Calculated properties

compound & symmetry & case & functional & result \\
\hline
rhombohedral Ga$_2$Y$_2$Sc$_3$N$_7$ & R3m & +2.4% equibiaxial strain in (0001) & r²SCAN+rVV10 & theoretical direct band gap 1.648 eV \\
monoclinic TiZrHf$_2$O$_8$ & C2/m & +1% equibiaxial strain in (001) & GAM & hole eff. mass (directional harmonic avg.) 2.307 m₀ \\